Al3Zn5 (R-3m) by r2SCAN meta-GGA -> resistivity times mean free path along worst axis 8.36 ×10⁻¹⁶ Ω m²
UMgRbTe3 (P2_1/m) by HSE06 hybrid DFT -> calculated band gap 0.89 eV